Calculated properties

## monoclinic N5 Nb4 Ti1 in #12
r2SCAN results
average volume per atom: 11 Å³/atom

## ScTiRu in Pmmm
r2SCAN results
average volume per atom: 17 Å³/atom